Simulation summary

## FeTa2S6 (C2/m), neutral Ta vacancy, 27-atom cell
r2SCAN+rVV10 results
average outward breathing displacement of the defect's nearest neighbours: -0.098 Å
largest displacement magnitude among host-lattice atoms: 1.531 Å